HfNbCGe in P-3m1, no. 164 by PET-OMAD-S (machine-learned potential) -> lowest optical phonon at the zone centre (negative if imaginary) 71.17 cm⁻¹
LuGaSn2 intermetallic in P4/nmm, no. 129 by PET-OMAD-S (machine-learned potential) -> lowest optical phonon at the zone centre (negative if imaginary) 30.03 cm⁻¹